Calculated properties

GW (G0W0@r2SCAN) gives Al2BP2As (P3m1, trigonal) ((10-10) plane strained biaxially by -0.5%) a calculated VBM–CBM gap of 1.87 eV.
HSE06 gives HP3-SiS2 a calculated VBM–CBM gap of 4.22 eV.